Compound  Space group  Case  Method  Remark  Relative formation energy of Ag (most stable site = 0) under extreme Ti-rich conditions, at which a native defect forms at no energy cost [eV]  Relative formation energy of Ag (most stable site = 0) under extreme Si-rich conditions, at which a native defect forms at no energy cost [eV]  E_f − E_f,min for Ag sites at mid-range chemical potentials [eV]
titanium disilicide  Fddd  silver substitutional on titanium, cell axes in order of increasing length a, b, c  RPBE  not checked against measurements  1.91  0.00  0.00